Calculated properties

Y2Mn2CoCuGe4 (C222)
functional: DFT-HSE06
density of states within about 0.2 eV of the Fermi level: 0.229 states/eV per atom
largest spin moment on one atom: 4.091 μB

NiB₄ (#166)
functional: DFT (LDA)
density of states within about 0.2 eV of the Fermi level: 0.173 states/eV per atom

InZnSc₂ (#225)
functional: LAK
density of states within about 0.2 eV of the Fermi level: 0.684 states/eV per atom
mean Fermi velocity: 3.352 10⁵ m/s

Pd₂Nb (#71), -3% biaxial strain in the (100) plane, other dimensions held
functional: DFT-r2SCAN
density of states within about 0.2 eV of the Fermi level: 0.551 states/eV per atom
mean Fermi velocity: 5.749 10⁵ m/s
energy relative to the unstrained cell: 47.99 meV/atom
mean in-plane stress, positive in tension: -17.77 GPa

Lu₂AsO₂ (#139)
functional: DFT-HSE06
density of states within about 0.2 eV of the Fermi level: 0.119 states/eV per atom

VZrCN (R3m)
functional: r2SCAN+SOC
density of states within about 0.2 eV of the Fermi level: 0.439 states/eV per atom

AlCdNiZr (#187)
functional: r2SCAN+rVV10
density of states within about 0.2 eV of the Fermi level: 0.393 states/eV per atom

CuAg₇ (#225), on the lattice of Pt7Cu
functional: rev-vdW-DF2
density of states within about 0.2 eV of the Fermi level: 0.272 states/eV per atom

In₃P₂As (#164), -1% uniaxial strain along [0001]
functional: DFT (LDA)
density of states within about 0.2 eV of the Fermi level: 0.490 states/eV per atom

OsGa (Pm-3m), on the lattice of FeGa
functional: DFT-PBEsol
density of states within about 0.2 eV of the Fermi level: 0.561 states/eV per atom
mean Fermi velocity: 7.631 10⁵ m/s

GeSi₈C (#160), +1.5% biaxial strain in the (10-10) plane
functional: GFN1-xTB (tight binding)
density of states within about 0.2 eV of the Fermi level: 0.045 states/eV per atom
energy relative to the unstrained cell: 4.155 meV/atom
mean in-plane stress, positive in tension: 2.510 GPa

GaRh₂BaAs (#107), -1% biaxial strain in the (100) plane
functional: DFT-PBEsol
density of states within about 0.2 eV of the Fermi level: 0.309 states/eV per atom
energy relative to the unstrained cell: 1.567 meV/atom
mean in-plane stress, positive in tension: -1.245 GPa

PtCo4Pd (P2/m), on the lattice of MnCo4Pd
functional: DFT-r2SCAN
density of states within about 0.2 eV of the Fermi level: 0.760 states/eV per atom
spin polarisation near the Fermi level: -59.38 %
largest spin moment on one atom: 2.019 μB

Hf₂Ti₂CN₃ (#44), on the lattice of Ti2Nb2CN3
functional: OFR2
density of states within about 0.2 eV of the Fermi level: 0.312 states/eV per atom

AlMo (#129)
functional: revTPSS
density of states within about 0.2 eV of the Fermi level: 0.489 states/eV per atom
mean Fermi velocity: 4.553 10⁵ m/s

InZnCuTi (#47)
functional: rSCAN
density of states within about 0.2 eV of the Fermi level: 0.765 states/eV per atom
mean Fermi velocity: 3.477 10⁵ m/s

V3S2 (I4/mmm)
functional: rVV10
density of states within about 0.2 eV of the Fermi level: 0.691 states/eV per atom
shear modulus (Hill average): 47.12 GPa
Young's modulus (Hill average): 117.3 GPa
elastic constant C11: 299.7 GPa
elastic constant C12: 76.88 GPa
elastic constant C13: 16.69 GPa

ε-SnAg₃, +2% biaxial strain in the (001) plane
functional: DFT-HSE06
density of states within about 0.2 eV of the Fermi level: 0.205 states/eV per atom
mean in-plane stress, positive in tension: 2.011 GPa

GaInMn₆C₂ (#225), +1% uniaxial strain along [001]
functional: DFT-PBEsol
density of states within about 0.2 eV of the Fermi level: 0.788 states/eV per atom
spin polarisation near the Fermi level: -39.41 %
largest spin moment on one atom: 1.311 μB
energy relative to the unstrained cell: 1.396 meV/atom
uniaxial stress, positive in tension: 3.910 GPa

Al₄InN₃As₂ (#160)
functional: DFT (LDA)
density of states within about 0.2 eV of the Fermi level: 0.133 states/eV per atom

hexagonal close-packed Sr
functional: DFT-HSE06
density of states within about 0.2 eV of the Fermi level: 0.992 states/eV per atom
mean Fermi velocity: 4.354 10⁵ m/s

Ni₂Ge (#194), -0.5% biaxial strain in the (11-20) plane
functional: DFT-r2SCAN
density of states within about 0.2 eV of the Fermi level: 0.579 states/eV per atom
energy relative to the unstrained cell: 0.421 meV/atom
mean in-plane stress, positive in tension: -1.282 GPa

SnCu₄Ni (#216), on the lattice of AuCu4Sn
functional: DFT (LDA)
density of states within about 0.2 eV of the Fermi level: 0.597 states/eV per atom

AlAuHf (#194)
functional: DFT (LDA)
density of states within about 0.2 eV of the Fermi level: 0.751 states/eV per atom

Sc₆SiGeC₂ (#225), -0.8% biaxial strain in the (001) plane
functional: DFT-r2SCAN
density of states within about 0.2 eV of the Fermi level: 0.445 states/eV per atom
energy relative to the unstrained cell: 2.024 meV/atom
mean in-plane stress, positive in tension: -2.409 GPa

AlCd₈ (#139)
functional: WC
density of states within about 0.2 eV of the Fermi level: 0.336 states/eV per atom

AuPdLaCa (#216)
functional: WC
density of states within about 0.2 eV of the Fermi level: 0.624 states/eV per atom
mean Fermi velocity: 5.636 10⁵ m/s

InBPSb (#25)
functional: revTPSS
density of states within about 0.2 eV of the Fermi level: 0.239 states/eV per atom

AuGeAs2 (C2/m), +3% biaxial strain in the (100) plane, other dimensions held
functional: DFT-PBEsol
density of states within about 0.2 eV of the Fermi level: 0.315 states/eV per atom
mean Fermi velocity: 8.956 10⁵ m/s
energy relative to the unstrained cell: 18.73 meV/atom
mean in-plane stress, positive in tension: 4.738 GPa

YMg₂ (#191)
functional: DFT-HSE06
density of states within about 0.2 eV of the Fermi level: 0.824 states/eV per atom
mean Fermi velocity: 4.672 10⁵ m/s
shear modulus (Hill average): 26.67 GPa
Young's modulus (Hill average): 65.19 GPa
elastic constant C11: 92.92 GPa
elastic constant C12: 16.91 GPa

Cu₂Te₂S (#12), -3% biaxial strain in the (001) plane
functional: SOGGA
density of states within about 0.2 eV of the Fermi level: 0.512 states/eV per atom
energy relative to the unstrained cell: 3.567 meV/atom
mean in-plane stress, positive in tension: -0.314 GPa

HfTaIn4 (P4/mmm), +1% biaxial strain in the (001) plane
functional: MS2
density of states within about 0.2 eV of the Fermi level: 0.489 states/eV per atom